Formula & Symmetry & Method & Result \\
\hline
Y3Ag2Ge4 & C2/m & DFT-r2SCAN & absorption cross section per unit volume of a small sphere in water from 400 to 700 nm 14 μm²/μm³; absorption cross section per unit volume of a small sphere in water from 700 to 1350 nm 5.4 μm²/μm³ \\
CeRuS3 & Pnma & DFT-r2SCAN & energy above the ground-state hull 88 meV atom⁻¹; energy of cohesion 5.27 eV/atom; mass density 6.04 g/cm³ \\
VMo2Ge & P42/mmc & DFT-r2SCAN & g(EF) 0.49 per eV per atom \\
RbTlCl3 & R-3 & DFT-r2SCAN & non-SOC r2SCAN band gap 1.73 eV \\
FrHoCdSe3 & Cmcm & r2SCAN+rVV10 & NN Cd–Se separation 2.59 Å; NN Ho–Se separation 2.88 Å; NN Fr–Se separation 3.67 Å \\
ZrNbO4F & P2221 & DFT-r2SCAN & principal EFG component Vzz at the Zr site -9.81 ×10²¹ V/m²; quadrupole asymmetry parameter for zirconium 0.55; magnitude of CQ(Zr) 41.8 MHz; highest Zr NQR frequency 11.9 MHz; principal EFG component Vzz at the Nb site -7.30 ×10²¹ V/m²; quadrupole asymmetry parameter for niobium 0.26 \\
C6H16Cl2N2O3 & P21 & DFT-HSE06 & calculated energy gap 6.90 eV \\
LuB2C2 & P4/mbm & DFT-r2SCAN & average volume of lutetium atoms by Bader partitioning 12.7 Å³; average volume of boron atoms by Bader partitioning 3.5 Å³; average volume of carbon atoms by Bader partitioning 14.4 Å³ \\
TlInCr2O8 & C2/m & DFT-r2SCAN & enthalpy of formation -1.75 eV/atom \\
Y2MgIn & P4/mmm & DFT-r2SCAN & bare plasma frequency ωpl 3.15 eV; rms band velocity at the Fermi level 3.81 ×10⁵ m/s; ρ0λ product 20.8 ×10⁻¹⁶ Ω m²; smallest principal plasma frequency 2.49 eV; largest principal plasma frequency 3.44 eV; best-axis ρλ 17.8 ×10⁻¹⁶ Ω m² \\
ZnGa14Sn & P4/mmm & DFT-r2SCAN & unscreened Drude ħω_p 10.66 eV; smallest eigenvalue of the unscreened plasma frequency tensor 10.42 eV; lowest plasmon excitation energy 13.63 eV; −Re(ε)/Im(ε) at a wavelength of 633 nm 3.1; αs (opaque sample) 8 %; daylight transmittance of a 10 nm film 8 % \\
RbLi2ScSb2 & P-3m1 & r2SCAN+rVV10 shifted to the HSE06 gap & calculated absorption edge offset above Eg 0.18 eV; direct absorption onset at α = 10 μm⁻¹ 1.26 eV; direct optical absorption coefficient α at λ = 589 nm 32 per μm; ideal solar cell efficiency for a 0.5 μm thick absorber with direct absorption only 26.5 % \\